Crystal	Symmetry	Functional	Remark	Result
Ba2Ca3Si4	C2/m	r²SCAN	-	computed band gap E_g 0.0 eV
Sr3NiRhO6	R-3c	r2SCAN+U	-	onset of opposite-spin states below the top of the valence band 0.26 eV; conduction band edge splitting ΔE_c between spin channels 2.37 eV
Pd2OF3	Pm	r²SCAN	-	V/N 13 A^3/atom
Rb2PaSb2S6	C2/m	r2SCAN+rVV10	-	electron effective mass for density of states calculations 2.4 m_e; conduction band effective density of states N_c at 300 K 9.4e+19 cm^-3; spacing of the two lowest conduction bands in the spin channel of the CBM 0.09 eV; separation between E_c↑ and E_c↓ 0.02 eV; hole DOS effective mass 17 m_e; valence band effective density of states N_v at 300 K 1.8e+21 cm^-3
TlSnBrF2	P2_1/m	HSE06	-	computed smallest direct gap 3.59 eV; computed band gap with SOC 3.28 eV; computed lowest direct energy gap with spin–orbit effects 3.43 eV
CaLaN4	C2	r²SCAN	-	d_NN(N–N) 1.26 Å; nearest-neighbour Ca–N distance 2.31 Å; nearest-neighbour La–N distance 2.38 Å
LaYZn2Ga2	P3m1	r²SCAN	-	color coordinate L* 78; CIE 1976 a* coordinate 1; b* value 4; CIELAB chroma C* 4
C8H21NO4S	P-1	r2SCAN+rVV10	-	45 component of the elastic stiffness tensor in Voigt notation 0.5 GPa; 46 component of the elastic stiffness tensor in Voigt notation -0.3 GPa; 56 component of the elastic stiffness tensor in Voigt notation -0.2 GPa
Zr2SiSb3	P-4m2	r²SCAN	-	average Bader charge of Zr 1.45 e; average Bader charge of Si -0.59 e; average Bader charge of Sb -0.77 e
Ca2MnPd4Ge3	P-4m2	r²SCAN	-	average Bader volume of Ca 13.8 Å^3; average Bader volume of Mn 14.2 Å^3; average Bader volume of Pd 22.0 Å^3; average Bader volume of Ge 19.2 Å^3
CdGaAsS	R3m	r²SCAN	-	computed band gap E_g 1.0 eV
BaAgSn2Se6	C2/c	r2SCAN+rVV10	-	silver electric field gradient (V_zz) -2.76 ×10²¹ V/m²; EFG asymmetry (Ag) 0.01; barium electric field gradient (V_zz) -5.42 ×10²¹ V/m²; EFG asymmetry (Ba) 0.82; magnitude of the Ba quadrupole coupling constant 30.9 MHz; position of the highest-frequency peak in the barium NQR spectrum 17.1 MHz
Ca4La2Sb3O2	I4/mmm	r2SCAN+rVV10	-	V/N 26 A^3/atom
HfZr2Rh	Cmcm	r²SCAN	-	C_abs/V of a small sphere in water (400–700 nm) 14 μm²/μm³; C_abs/V of a small sphere in water (700–1350 nm) 3.9 μm²/μm³
CaTmAgTe3	P21/m	r2SCAN+rVV10 shifted to the HSE06 gap	4f levels left out	computed absorption onset energy minus bandgap 0.60 eV; energy at which direct absorption first reaches 10 per micrometre 2.75 eV; α at 589 nm (direct transitions only) 1.9 per μm; η_max of an ideal 0.5 μm thick solar cell (direct transitions only) 18.6 %
InSnF3	Cmcm	r2SCAN+rVV10	-	conduction-band effective mass along c 0.23 m_e; m_e*[010] 1.6 m_e; electron effective mass along a 3.7 m_e
ordered Ba0.125Sr0.625Ca0.25	Pbam	r²SCAN	metallic, and in good metals electrons carry most of the heat	B/G 2.16; longitudinal speed of sound 2.79 km s⁻¹; S-wave velocity V_S 1.49 km s⁻¹; mean sound speed 1.67 km s⁻¹; Debye temperature 131 K; minimum lattice thermal conductivity 0.22 W m⁻¹ K⁻¹
Ca2Ir2Zn3Sn	Cm	r²SCAN	-	compression modulus 61 GPa
Ti8C2N3	C2/m	r²SCAN	-	46 component of the elastic stiffness tensor in Voigt notation -13.9 GPa
Hf5Mn4Fe	P4/mmm	r²SCAN	-	net magnetization 0.0 μ_B/atom
La2CoGaSb	P4/mmm	r2SCAN+rVV10	-	resistivity–mean free path product along the worst axis 23.3 ×10⁻¹⁶ Ω m²
C17H14O4	P-1	HSE06	-	computed band gap E_g 2.6 eV
CaH4I2O10·4H2O	C2/c	r2SCAN+rVV10	-	average Bader volume of Ca 11.6 Å^3; average Bader volume of H 1.7 Å^3; average Bader volume of I 8.8 Å^3; average Bader volume of O 15.4 Å^3
Sc8PtAg2	C2/m	r²SCAN	-	46 component of the elastic stiffness tensor in Voigt notation 0.2 GPa